Simulation summary

r²SCAN on r²SCAN+rVV10 geometries gives a C atom (in C4H12N2Si; bonded to 3 H and N; one of 3 alike) of the adsorbed product of the step O-SiH(NMe2)2* + H → O-SiH(NMe2)(NMeCH2)* + H2 (earlier: SiH(NMe2)3 binds at O-H and loses NMe2 as HNMe2) on (101)-oriented α-cristobalite SiO2 with a single-silanol surface concentration of 4.9 × 10¹⁴ cm⁻² (adsorption density 0.61 nm⁻²) (remark: the product may have lower forms) a ground-state QTAIM charge of C of 0.38 e, a QTAIM charge of C in the presence of the core hole, including the hole's charge of -0.74 e, a ΔN_Bader of the adsorbate (core-hole state minus ground state, overestimates charge transfer) of 0.07 and an initial-state C 1s CLS range over like atoms (max − min) of 0.37 eV.